DFT results

| Crystal | Case | Functional | Ni 3d share of the extra electron's orbital in the relaxed anion [%] | Ni 4s share of the extra electron's orbital in the relaxed anion [%] | Root-mean-square radius of the extra electron's orbital in the relaxed anion [Å] |
|---|---|---|---|---|---|
| gaseous Ni(OH)(hfac) | name: (hexafluoroacetylacetonato)(hydroxo)nickel | ωB97M-V//ωB97X-D3(BJ) | 79 | 16 | 1.1 |